DFT-HSE06 run on orthorhombic BeCdSe2 (Pna21), (010) slab, 11.9 Å film finished: ionization potential = 6.47 eV
PBEsol+DMFT run on rhombohedral perovskite LaCuO3 finished: largest lasting moment of a d shell in the paramagnet = 0.105 μB, largest instantaneous moment of a d shell = 0.941 μB
DFT-HSE06 run on Hf3TiO8 (Immm) finished: mean distance from Hf to its 6 nearest neighbours = 2.082 Å
DFT-r2SCAN run on PbCd4Te5 (Imm2), (100) surface, 6.9 Å film finished: electron affinity = 3.68 eV
DFT-PBEsol run on orthorhombic K8Na4P2BiSb (Imm2) finished: volume = 33.7 Å³ per atom
rev-vdW-DF2 run on tetragonal La2Rh4AlGe3 (P-4m2) finished: density of states within about 0.4 eV of the Fermi level = 0.640 states/eV per atom
DFT-PBEsol run on cubic RhCu7 (Fm-3m), neutral vacancy on the Cu sublattice (V_Cu) (next to 10 Cu and 2 Rh), 32-atom cell, Rh-rich finished: defect formation energy = 1.52 eV
r2SCAN+D3(BJ)-ATM run on NbW4CN4 (P3m1), B substituting for N (site 2 of 4), 1 in 16 finished: substitution energy = -1.47 eV
DFT (LDA) run on WC-type tantalum nitride, (11-20) slab, 8.8 Å film finished: work function = 4.67 eV [experimental value: TaN (phase not stated): work function 4.3 eV (film, approximate, gate metal)]
vdW-DF-cx run on monoclinic Ca2Mg3Au2Ga (Cm), neutral vacancy on the Au sublattice (V_Au) (next to 3 Ca, 1 Ga and 5 Mg), 48-atom cell finished: density of states within about 0.4 eV of the Fermi level = 0.489 states/eV per atom
DFT-r2SCAN run on trigonal Y3Sc3IrTe2 (P31m), neutral vacancy on the Sc sublattice (V_Sc), 27-atom cell finished: largest shift of a host atom = 0.272 Å
DFT-HSE06 run on Li2SrAg2P2 (R-3m), (10-11) surface, 11.0 Å film finished: electron affinity = 2.84 eV
SevenNet-0 (machine-learned potential) run on Zr2FeSi2 (C2/m) finished: shear modulus (Hill average) = 53.59 GPa, Young's modulus (Hill average) = 144.3 GPa, Poisson's ratio (Hill average) = 0.346, longitudinal speed of sound in a polycrystal = 6.144 km/s, transverse speed of sound in a polycrystal = 2.980 km/s, elastic Debye temperature = 394.0 K
DFT-PBEsol run on MgNbCo2, film, in (110) orientation,, about 9 Å thick finished: density of states within about 0.2 eV of the Fermi level = 0.604 states/eV per atom, largest spin moment on one atom = 0.000 μB
r2SCAN+SOC run on tetragonal La5Cu2Bi (I4/mcm), Ba atom occupying a La lattice site (Ba_La) (12-fold site), 1 in 20 (remark: doubtful: it includes the strain energy of another functional's geometry) finished: substitution energy = 0.35 eV
HSE12s run on tetragonal Ta3B2 (P4/mbm), (101) slab, 4.3 Å film finished: density of states within about 0.2 eV of the Fermi level = 0.522 states/eV per atom